Calculated properties

HSE06 on r2SCAN geometries gives an O atom (bonded to 2 In and 2 Ga; 3.27 Å from the defect) at an O vacancy (charge +2; the missing O was bonded to 1 In and 2 Ga; nearest metals Ga at 2.3 Å, Ga at 2.4 Å, In at 2.6 Å, Zn at 2.8 Å and Ga at 3.1 Å) in amorphous In-Ga-Zn-O (In:Ga:Zn = 2:3:1) (remark: such values missed their lab check; a learned potential made the glass; includes a lasting rearrangement of the glass) a C_Q (e²qQ/h) of ¹⁷O of 3.89 MHz.